## Pd₅Ag₅Au₂ (C2/m, No. 12)
DFT (r2SCAN) results
density of electronic states at εF: 0.31 per eV per atom

## Y₁₂Ni₅Sn (Immm, No. 71)
DFT (r2SCAN) results
density of electronic states at εF: 0.89 per eV per atom

## Ag₅Au (Amm2, No. 38)
DFT (r2SCAN) results
density of electronic states at εF: 0.28 per eV per atom

## Mg₄AuSn (Pnma, No. 62)
DFT (r2SCAN) results
density of electronic states at εF: 0.34 per eV per atom

## La₃SnO (C2/m, No. 12)
r2SCAN+rVV10 results
density of electronic states at εF: 0.59 per eV per atom

## Cr4PtGa17 (F-43m)
DFT (r2SCAN) results
density of electronic states at εF: 0.37 per eV per atom

## SrMg₉Ag₃ (C2/m, No. 12)
DFT (r2SCAN) results
density of electronic states at εF: 0.46 per eV per atom

## In₄Ga₅Sn₂ (P2/m, No. 10)
DFT (r2SCAN) results
density of electronic states at εF: 0.39 per eV per atom

## Nb₂RhIr₃ (Cmmm, No. 65)
DFT (r2SCAN) results
density of electronic states at εF: 0.51 per eV per atom

## FeInZrSe₃ (Cmcm, No. 63)
DFT (r2SCAN) results
density of electronic states at εF: 0.24 per eV per atom

## ZrTi2NiPd3As4 (Pm)
DFT (r2SCAN) results
density of electronic states at εF: 0.16 per eV per atom

## LaAuAl (Pnma, No. 62)
DFT (r2SCAN) results
density of electronic states at εF: 0.82 per eV per atom

## Y₃N₂S (P6₃/mmc, No. 194)
DFT (r2SCAN) results
density of electronic states at εF: 0.19 per eV per atom

## Pd3Si (I-4)
DFT (r2SCAN) results
density of electronic states at εF: 0.41 per eV per atom

## Ca₂Ni₄InSb₃ (P-4m2, No. 115)
DFT (r2SCAN) results
density of electronic states at εF: 0.55 per eV per atom

## VNi12Sn3 (P4/mmm)
DFT (r2SCAN) results
density of electronic states at εF: 0.27 per eV per atom

## Ca₆Mg₃In (P2₁/m, No. 11)
DFT (r2SCAN) results
density of electronic states at εF: 0.71 per eV per atom

## AgAu₄Zn (C2/m, No. 12)
DFT (r2SCAN) results
density of electronic states at εF: 0.26 per eV per atom

## MgAu₂Zn₄ (P4₂/mnm, No. 136)
DFT (r2SCAN) results
density of electronic states at εF: 0.22 per eV per atom

## La7C3I10 (P-1)
r2SCAN+rVV10 results
density of electronic states at εF: 0.21 per eV per atom

## Rb₃Ag₂PdBr₉ (P-3m1, No. 164)
r2SCAN+rVV10 results
density of electronic states at εF: 0.22 per eV per atom

## pentacopper silicide (P-62m, No. 189)
DFT (r2SCAN) results
density of electronic states at εF: 0.31 per eV per atom

## ZrMo₂B₄ (Immm, No. 71)
DFT (r2SCAN) results
density of electronic states at εF: 0.35 per eV per atom

## Mn2Rh9Cu (P4/mmm)
DFT (r2SCAN) results
density of electronic states at εF: 1.20 per eV per atom

## NaAm₃I₈ (R-3m, No. 166)
r2SCAN+rVV10 results
density of electronic states at εF: 0.79 per eV per atom

## NiIr (R-3m)
DFT (r2SCAN) results
density of electronic states at εF: 1.08 per eV per atom

## LaAgAl3 (I4mm)
DFT (r2SCAN) results
density of electronic states at εF: 0.26 per eV per atom

## Ti₅Rh₆Ga (Immm, No. 71)
DFT (r2SCAN) results
density of electronic states at εF: 0.66 per eV per atom

## Pd₅Pt (C2/m, No. 12)
DFT (r2SCAN) results
density of electronic states at εF: 1.39 per eV per atom

## Ta₄Nb₅Ru (P4/mmm, No. 123)
DFT (r2SCAN) results
density of electronic states at εF: 1.02 per eV per atom

## La₅In₄Ga (P4/mmm, No. 123)
DFT (r2SCAN) results
density of electronic states at εF: 0.44 per eV per atom

## HfPd8In2 (C2/m)
DFT (r2SCAN) results
density of electronic states at εF: 0.44 per eV per atom